[r2SCAN] Mg2Ti2WN5 [P63/mmc]: G-modulus = 195 GPa, modulus of elasticity in tension = 466 GPa
[HSE06] TiWO5 [Cm]: theoretical Eg (direct) = 3.27 eV
[r2SCANh] monoclinic LaPSe3 [P21/m]: theoretical Eg (direct) = 1.98 eV, theoretical Eg (with SOC) = 1.95 eV, ρ = 5.44 g/cm^3, energy relative to competing phases = 47 meV atom⁻¹
[anisotropic Eliashberg theory in r2SCAN] NiBe2 [Fd-3m], spin-orbit: if heavy: superconducting transition temperature from anisotropic Eliashberg theory in r2SCAN, including any correction for spin-orbit coupling = 0.8 K
[r2SCAN] Zr5Zn2 [I4/mmm]: ρ = 6.70 g/cm^3, energy relative to competing phases = 25 meV atom⁻¹, cohesive energy = 4.63 eV/atom, DOS at EF = 1.02 per eV per atom
[r2SCAN] tetragonal Pb2TiO4 [P42/mbc]: net magnetic moment μ = 0.00 Bohr magnetons per atom
[r2SCAN+rVV10] orthorhombic Zn3Ru8Te19 [Cmc21]: G-modulus = 56 GPa, modulus of elasticity in tension = 143 GPa
[r2SCAN+U] tetragonal MgNi3O4 [I4/mmm]: net magnetic moment μ = 0.00 Bohr magnetons per atom
[r2SCAN] MgHgAs8 [C2221]: average volume per atom = 24.3 Å³ per atom
[r2SCAN] trigonal ReRuOsB6 [P-3m1], (10-10)-oriented surface: γ_surf = 2.80 J/m2
[at 0 K, r2SCAN] trigonal Na2MgCdP2 [P3m1]: largest clamped electro-optic coefficient = 4.07 pm/V, maximum clamped electro-optic figure of merit n³r = 97.4 pm/V, largest clamped electro-optic figure of merit n³r/ε with ε along the field = 5.57 pm/V
[HSE06] rhombohedral Pb2Ge3Te5 [R3m]: theoretical energy band gap = 1.03 eV
[r2SCAN] orthorhombic Sr2Fe3O3Se2 [Pbam]: net magnetic moment μ = 0.00 Bohr magnetons per atom
[r2SCAN] orthorhombic YSiF [Cmcm], spin-orbit: if heavy: electrical resistivity of a square nanowire 8 nm wide at 300 K (r2SCAN, with any SOC correction) = 52.7 micro-ohm cm
[BSE on r2SCAN] monoclinic CsWOF6 [Cm], element: O: BSE depth of the lowest-energy O K-edge XAS peak below the CBM = 3.6 eV, O K-edge linear dichroism = 14.98 Mb
[r2SCAN+rVV10] CoNi2Be3 [P-3m1]: G-modulus = 143 GPa, modulus of elasticity in tension = 349 GPa
[r2SCAN] monoclinic CaWO4 (calcium tungstate) [C2/m], (110)-oriented surface: γ_surf = 0.27 J/m2
[r2SCAN+U] MgCoMo4O8 [F-43m]: ρ = 5.83 g/cm^3, energy relative to competing phases = 5 meV atom⁻¹
[HSE06] orthorhombic Cs5GeSbAs2 [Pnma]: average volume per atom = 44.5 Å³ per atom
[r2SCAN+rVV10] Bi3SbS6 [Pc]: average volume per atom = 26.8 Å³ per atom
[phonons at Γ and the response to a field (r2SCAN)] wurtzite zinc oxide [P63mc]: εs (AMSET input) = 9.1, ħω_po = 70 meV
[r2SCAN] Np2Fe3Co [P63/mmc]: average interband ε2 from 800 to 2500 nm = 52.4, volume-normalized absorption cross-section of a small spherical particle in water, averaged over λ = 700–1350 nm = 3.5 μm² per μm³, volume-normalized absorption cross-section of a small spherical particle in water, averaged over λ = 400–700 nm = 10.8 μm² per μm³
[r2SCAN] orthorhombic ZnInSbTe [Pca21], (010)-oriented surface: γ_surf = 0.23 J/m2
[strained cells' levels (r2SCAN, without spin-orbit coupling)] tetragonal BiThNSe2 [P4/nmm], temperature: 600, bands: hse06, carriers: electrons, doping: 19: conduction-band deformation potential = 4.3 eV